With r²SCAN+rVV10, we obtain for a (001)-cut slab of θ-Al2O3 (C2/m) with 2 cationic layers and vacuum on both sides (indexing cell: 11.8 × 2.9 × 5.6 Å, adsorbates: none) (remark: not checked against measurements; the film left that phase as it relaxed, and what it became depends on the search) an excess normal force per unit width per face along the 2.90 Å cell edge (positive in tension) of -2.54 N/m, an excess stress per surface transverse to the 2.90 Å cell edge (positive values tensile) of 5.23 N/m and an abs. excess shear stress (per face, along the 2.90 Å cell axis) of 0.00 N/m.